Calculated properties

rev-vdW-DF2 predicts that trigonal Nb2Ta2SSe7 (#156) has a mean atomic volume of 21 Å^3/atom.
r²SCAN predicts that tetragonal FeCo5Zn2 (#139) has a mean atomic volume of 12 Å^3/atom.
HSE06+D3(BJ) predicts that Hf2NbTe6 (C2/m) has a mean atomic volume of 27 Å^3/atom.
EAM (force field) predicts that WTiPt2 (Cmmm) has a mean atomic volume of 16 Å^3/atom.